DFT results

## CGe₂Si₂ in R3m, rhombohedral
PET-OMAD-S (machine-learned potential) results
remark: without LO-TO splitting
highest zone-center phonon frequency: 715 cm-1